## C2INO (P-1)
HSE06+BSE results
binding energy of the lowest direct exciton: 2.717 eV
energy of the lowest bright exciton: 1.889 eV

## BiF3 (Cmcm)
G0W0+BSE results
binding energy of the lowest direct exciton: 0.715 eV
energy of the lowest bright exciton: 7.171 eV
refractive index at 589 nm with excitons: 1.892
expt.: BiF3 (cubic, Fm-3m): refractive index = 1.74 (at 589 nm)

## K3NaO2 (P-4m2)
HSE06+BSE results
binding energy of the lowest direct exciton: 0.712 eV

## TiW2O8 (P-3m1)
HSE06+BSE results
binding energy of the lowest direct exciton: 0.877 eV
energy of the lowest bright exciton: 3.420 eV
refractive index at 589 nm with excitons: 2.236